Simulation summary

(0 0 1) GeO4Si surface (space group P21, monoclinic), 21.1 Å film / revPBE+D3(BJ) / electron affinity (EA): 4.93 eV
CrMoN4W2 (space group Cm, monoclinic) / DFT-PBEsol / DOS within ~0.4 eV of EF: 0.574 states/eV per atom / degree of spin polarisation around EF: 15.21 % / maximum atom-resolved spin moment: 1.039 μB